{"formula": "ZrTiMnAl3", "sg": "P63mc", "xc": "r2SCAN", "formation energy [eV per atom]": -0.46}
{"formula": "Y3Ni25", "sg": "P-3m1", "xc": "r2SCAN", "formation energy [eV per atom]": -0.14}
{"formula": "Lu2TeS2", "sg": "R-3m", "xc": "rev-vdW-DF2", "formation energy [eV per atom]": -1.76}
{"formula": "Cu8Ni4Fe3AlS16", "sg": "P-4", "xc": "r2SCAN", "formation energy [eV per atom]": -0.49}
{"formula": "Co5Al3Ge2", "sg": "R-3m", "xc": "r2SCAN", "formation energy [eV per atom]": -0.31}
{"formula": "Y2MgNi2", "sg": "P4/mbm", "xc": "PBEsol", "formation energy [eV per atom]": -0.36}
{"formula": "TiRu4AlGe2", "sg": "I4/mmm", "xc": "r2SCAN", "formation energy [eV per atom]": -0.61}
{"formula": "KB3CN2", "sg": "Cmcm", "xc": "r2SCAN", "formation energy [eV per atom]": -0.92}